Simulation summary

Crystal & System & Method & Remark & Energy difference from the polar Pca2_1 phase, E − E(Pca2_1) [meV per formula unit] \\
\hline
Eu-doped antipolar orthorhombic Pbca ZrO$_{2}$ with 12.5% Eu on the cation sites and 3.12% charge-compensating O vacancies on the O sites & zero external stress, random alloy modelled by one Zr$_{28}$Eu$_{4}$O$_{62}$ SQS & r²SCAN+rVV10 & not checked against measurements; a more distorted form of the stress-free polar phase is lower & -17.6 \\